First-principles data

compound, symmetry, theory, result
AlZn2PtSr, Imm2, r2SCAN meta-GGA, reflectance (450 nm) 66 %; reflectance (550 nm) 73 %; reflectance (633 nm) 74 %; reflectance (650 nm) 74 %
BaAuH2, P21/c, HSE06 hybrid DFT, calculated band gap 1.7 eV
Nb4VGa3, I4/mcm, r2SCAN meta-GGA, states at the Fermi level per eV per atom of its element (Nb 4d) 0.75; states at the Fermi level per eV per atom of its element (V 3d) 0.80; states at the Fermi level per eV per atom of its element (Ga 4s) 0.012; states at the Fermi level per eV per atom of its element (Ga 4p) 0.12
CsNpF8, P4/nmm, r2SCAN meta-GGA, mean Bader basin volume (Cs) 34.2 Å³; mean Bader basin volume (Np) 12.1 Å³; mean Bader basin volume (F) 15.4 Å³
Sn8Sr, I4/mmm, r2SCAN meta-GGA, energy of formation 0.0 eV/atom
Mo2Gd2C3, C2/m, r2SCAN meta-GGA, field gradient Vzz (Gd) -8.85 ×10²¹ V/m²; field gradient's asymmetry (Gd) 0.55; quadrupole coupling size (Gd) 272 MHz; highest NQR line (Gd) 143 MHz; field gradient Vzz (Mo) -18.4 ×10²¹ V/m²; field gradient's asymmetry (Mo) 0.32
AgYSrBr6, P-31c, r²SCAN+rVV10 shifted to the HSE06 gap, onset of direct absorption at 1 per μm 4.79 eV; calculated onset above band gap 0.11 eV; onset of direct absorption at 10 per μm 4.95 eV; direct absorption at 589 nm 0.00 per μm; efficiency of an ideal solar cell 0.5 μm thick by direct absorption 0.0 %
RbYAuTe3, Cmcm, r²SCAN+rVV10, "electrons per atom (filled shells, Rb 4p) 6.0; band centre from the Fermi level (filled shells, Rb 4p) -11.06 eV; electrons per atom (filled shells, Y 4d) 2.0; electrons per atom (filled shells, Au 5d) 9.7; band centre from the Fermi level (filled shells, Au 5d) -3.97 eV; electrons per atom (filled shells, Te 5s) 1.8"
Cu4Ce3Ge4, Immm, r2SCAN meta-GGA, volume 19 Å³/atom
TiPtZn2, F-43m, r2SCAN meta-GGA, shear modulus 33.3 GPa; Young's modulus 93.4 GPa; Poisson ratio 0.40; density 10.7 g/cm³; hydrostatic bulk modulus 162 GPa; universal anisotropy index 21
C18H9Cl2F3N4O, P21, r²SCAN+rVV10, "electrons per atom (filled shells, N 2p) 3.3; band centre from the valence band top (filled shells, N 2p) -4.28 eV; electrons per atom (filled shells, Cl 3p) 5.0; band centre from the valence band top (filled shells, Cl 3p) -3.40 eV; electrons per atom (filled shells, F 2p) 5.2; band centre from the valence band top (filled shells, F 2p) -6.30 eV"
Y6Ge2AsTe3, C2/m, r²SCAN+rVV10, reflectance (450 nm) 33 %; reflectance (550 nm) 34 %; reflectance (633 nm) 36 %; reflectance (650 nm) 36 %